DFT-LDA gives a (10-10) film of AlAs (about 14 Å thick) an IP of 5.4 eV.